DFT results

* one additional Ni atom in a low-density amorphous SiO2 network, charge 0, mean over cells' lowest sites: r2SCAN (remark: not checked against measurements; the glass is a bond-switching model) formation energy in the Ni-rich limit (bulk Ni reference) 3.13 eV, E_sol (ref. free Ni atom) -1.46 eV
* Si atom dissolved interstitially in amorphous Ru46W28N26, relaxed from the largest voids, mean over sites: PBEsol on r2SCAN geometries (remark: not checked against measurements; a learned potential made the glass; the glass settled further at some sites) formation energy in the Si-rich limit (bulk Si reference) -0.73 eV
* TiTaN2 (space group I41/amd), Sb on N's site, an ordered alloy: PBEsol on r2SCAN geometries (remark: not checked against measurements) E_sol(Sb) vs. bulk Sb and N2 10.35 eV
* pentatitanium trisilicide (space group P6_3/mcm, #193), bound Br–vacancy pair, with the vacancy on the Ti site,, the lowest of the inequivalent Ti sites, Br next to 5 Ti and 3 Si, including the vacancy's formation, Br taken from HBr with release of H2, removed Ti referred to the pure element: r2SCAN (remark: not checked against measurements) heat of solution without zero-point correction 2.82 eV, solution energy E_sol including zero-point energy 2.82 eV
* RuTi (space group Pm-3m, #221), silver substituting for titanium, rich limits set by the pure elements or spontaneous vacancies, ignoring other compounds: PBEsol on r2SCAN geometries (remark: not checked against measurements; may not be converged with the cell's size) Ag impurity formation energy in the Ru-rich limit, referenced to bulk Ag 1.01 eV, Ag impurity formation energy in the Ti-rich limit, referenced to bulk Ag 2.52 eV
* nickel monoaluminide (space group Pm-3m, #221), lanthanum substituting for aluminum, rich limits set by the pure elements or spontaneous vacancies, ignoring other compounds: optB86b-vdW on r2SCAN geometries (remark: not checked against measurements) La impurity formation energy in the Ni-rich limit, referenced to bulk La 2.29 eV, La impurity formation energy in the Al-rich limit, referenced to bulk La 3.35 eV
* niobium trialuminide (space group I4/mmm, #139), hafnium substituting for niobium, rich limits set by the pure elements or spontaneous vacancies, ignoring other compounds: r2SCAN (remark: not checked against measurements) Hf impurity formation energy in the Nb-rich limit, referenced to bulk Hf 0.43 eV, Hf impurity formation energy in the Al-rich limit, referenced to bulk Hf -1.49 eV
* Ta4N5 (space group I4/m), In on Ta's site: r2SCAN (remark: not checked against measurements) In impurity formation energy, referenced to bulk In and bulk Ta 4.25 eV
* titanium diboride (space group P6/mmm, #191), osmium substituting for titanium, rich limits set by the pure elements or spontaneous vacancies, ignoring other compounds: RPBE on r2SCAN geometries (remark: not checked against measurements; may not be converged with the cell's size) Os impurity formation energy in the Ti-rich limit, referenced to bulk Os 4.30 eV, Os impurity formation energy in the B-rich limit, referenced to bulk Os 1.19 eV
* molybdenum mononitride (space group Pnma, #62), vanadium substituting for molybdenum, rich limits set by the pure elements or spontaneous vacancies, ignoring other compounds: r2SCAN (remark: not checked against measurements; the perfect host can distort, which makes this less sure) V impurity formation energy in the Mo-rich limit, referenced to bulk V -1.35 eV, V impurity formation energy in the N-rich limit, referenced to bulk V -2.37 eV
* RhSi (space group Pnma), Li on Si's site, rich limits set by the pure elements or spontaneous vacancies, ignoring other compounds: optB86b-vdW on r2SCAN geometries (remark: not checked against measurements) Li impurity formation energy in the Rh-rich limit, referenced to bulk Li 0.01 eV, Li impurity formation energy in the Si-rich limit, referenced to bulk Li 1.58 eV
* Mo atom dissolved interstitially in amorphous La2Si2O7, charge +5, Fermi level at mid-gap, mean over cells' lowest sites: DD-PBE0 on r2SCAN geometries (remark: not checked against measurements; a learned potential made the glass; this method may prefer other sites) E_sol (ref. free Mo atom) -5.53 eV
* an extra Au atom in amorphous Mo2C, relaxed from the largest voids, mean over sites: RPBE on r2SCAN geometries (remark: not checked against measurements; a learned potential made the glass) formation energy in the Au-rich limit (bulk Au reference) 2.32 eV
* zirconium diboride (space group P6/mmm, #191), gold substituting for boron: optB86b-vdW on r2SCAN geometries (remark: not checked against measurements; may not be converged with the cell's size) Au impurity formation energy, referenced to bulk Au and bulk B 4.85 eV
* tantalum hemicarbide (space group P-3m1, #164), zinc substituting for carbon, rich limits set by the pure elements or spontaneous vacancies, ignoring other compounds: PBEsol on r2SCAN geometries (remark: not checked against measurements) Zn impurity formation energy in the Ta-rich limit, referenced to bulk Zn 4.07 eV, Zn impurity formation energy in the C-rich limit, referenced to bulk Zn 6.07 eV
* ScAl (space group Pm-3m, #221), lanthanum substituting for scandium, rich limits set by the pure elements or spontaneous vacancies, ignoring other compounds: RPBE on r2SCAN geometries (remark: not checked against measurements; may not be converged with the cell's size) La impurity formation energy in the Sc-rich limit, referenced to bulk La 0.77 eV, La impurity formation energy in the Al-rich limit, referenced to bulk La -0.10 eV
* zirconium nitride (space group Fm-3m, #225), cadmium substituting for zirconium, rich limits set by the pure elements or spontaneous vacancies, ignoring other compounds: optB86b-vdW on r2SCAN geometries (remark: not checked against measurements) Cd impurity formation energy in the Zr-rich limit, referenced to bulk Cd 4.49 eV, Cd impurity formation energy in the N-rich limit, referenced to bulk Cd 1.68 eV
* molybdenum disilicide (space group I4/mmm, #139), iron substituting for molybdenum, rich limits set by the pure elements or spontaneous vacancies, ignoring other compounds: optB86b-vdW on r2SCAN geometries (remark: not checked against measurements; may not be converged with the cell's size) Fe impurity formation energy in the Mo-rich limit, referenced to bulk Fe 1.35 eV, Fe impurity formation energy in the Si-rich limit, referenced to bulk Fe -0.03 eV
* HfN (space group Fm-3m), interstitial Rh: r2SCAN (remark: not checked against measurements; it pushes an atom of N off its site) Rh defect formation energy (reference: elemental bulk Rh) 8.14 eV
* trinickel silicide (space group Pm-3m, #221), cadmium interstitial: optB86b-vdW on r2SCAN geometries (remark: not checked against measurements; it pushes an atom of Ni off its site) Cd defect formation energy (reference: elemental bulk Cd) 4.81 eV
* vanadium disilicide (space group P6_222, #180), nitrogen interstitial, most stable site, N next to 2 Si and 3 V, N taken from NH3 with release of H2: r2SCAN+rVV10 on rescaled r2SCAN geometries (remark: not checked against measurements) heat of solution without zero-point correction 2.65 eV, ZPE-corrected solution energy (ZPE from r2SCAN) 2.25 eV
* extra Co atom in amorphous SiOₓ with x = 1.5, charge -1, Fermi level at mid-gap, mean over cells' lowest sites: r2SCAN (remark: not checked against measurements; the glass is a bond-switching model) formation energy in the Co-rich limit (bulk Co reference) 2.43 eV, E_sol (ref. free Co atom) -2.19 eV
* tungsten (space group Pm-3n, #223), substitutional silver atom, the lowest of the inequivalent sites: r2SCAN (remark: not checked against measurements) Ag defect formation energy (reference: elemental bulk Ag) 2.31 eV
* Rh_i in a-C:H with 36 at.% H, charge -1, Fermi level at mid-gap, mean over cells' lowest sites: r2SCAN+rVV10 on r2SCAN geometries (remark: not checked against measurements; the glass is a bond-switching model; the glass settled further in some cells) formation energy in the Rh-rich limit (bulk Rh reference) 2.14 eV, E_sol (ref. free Rh atom) -3.64 eV
* Rh atom dissolved interstitially in amorphous As2Se3, charge +3, Fermi level at mid-gap, mean over cells' lowest sites: HSE06 on r2SCAN geometries (remark: not checked against measurements; a learned potential made the glass; the guest binds to a flaw of the glass in some cells) E_sol (ref. free Rh atom) -3.89 eV
* Y2Si2O7 (amorphous), one H2 molecule, at one cell's lowest site, centred 2.57 Å from the nearest atom of the undisturbed glass, closest contact H to O 2.24 Å: r2SCAN+rVV10 (remark: not checked against measurements; a learned potential made the glass) E(host + dissolved gas) − E(host) − E(free gas) -0.10 eV, zero-point vibrational energy (ZPVE) correction to the solution energy 0.12 eV
* Zr_i in a-SiCN:H ([H] = 39 at.%), charge +1, Fermi level at mid-gap, mean over cells' lowest sites: r2SCAN (remark: not checked against measurements; the glass is a bond-switching model) formation energy in the Zr-rich limit (bulk Zr reference) 0.86 eV, E_sol (ref. free Zr atom) -4.81 eV
* hafnium (space group P6_3/mmc, #194), silicon interstitial: r2SCAN (remark: not checked against measurements) Si defect formation energy (reference: elemental bulk Si) 0.79 eV
* diniobium nitride (space group P-31m, #162), zinc substituting for niobium: r2SCAN (remark: not checked against measurements) Zn impurity formation energy, referenced to bulk Zn and bulk Nb 2.27 eV
* Mo3Si (space group Pm-3n), Na on Si's site, rich limits set by the pure elements or spontaneous vacancies, ignoring other compounds: r2SCAN (remark: not checked against measurements) Na impurity formation energy in the Mo-rich limit, referenced to bulk Na 3.47 eV, Na impurity formation energy in the Si-rich limit, referenced to bulk Na 4.79 eV
* Ta5N6 (space group P6_3/mcm, #193), nickel substituting for tantalum, the lowest of the inequivalent sites: RPBE on r2SCAN geometries (remark: not checked against measurements) Ni impurity formation energy, referenced to bulk Ni and bulk Ta 1.85 eV
* zirconium disilicide (space group Cmcm, #63), tungsten substituting for silicon, the lowest of the inequivalent sites, rich limits set by the pure elements or spontaneous vacancies, ignoring other compounds: r2SCAN (remark: not checked against measurements) W impurity formation energy in the Zr-rich limit, referenced to bulk W 1.57 eV, W impurity formation energy in the Si-rich limit, referenced to bulk W 2.36 eV